According to PBE, Mg2ZrTiO6 (space group I4mm) (at 5 GPa) has a volume of 12.9 Å³ per atom. According to PBEsol, monoclinic zirconium titanium silicide (ZrTiSi2) (space group P2_1/m, no. 11) ((100) plane strained biaxially by +1%) has a longest distance from Zr to its first shell of neighbours of 2.838 Å and a strain normal to the (100) plane of -0.510 %.